compound & system & method & remark & 33 component of the piezoelectric stress tensor e [C/m²] & 31 component of the piezoelectric stress tensor e [C/m²] & 32 component of the piezoelectric stress tensor e [C/m²] & 15 component of the piezoelectric stress tensor e [C/m²] & 24 component of the piezoelectric stress tensor e [C/m²] \\
\hline
polar orthorhombic (space group No. 29) Hf0.5Zr0.5O2 with Sn on 6.25% of cation sites and uncompensated V_O on 1.56% of the O sublattice & stress-free, one quasi-random Hf15Zr15Sn2O63 cell, single domain, axis 1 the long one and 3 along the polarization as counted from fluorite & r2SCAN & not checked against measurements & -1.40 & -2.35 & -1.82 & -0.38 & 0.62 \\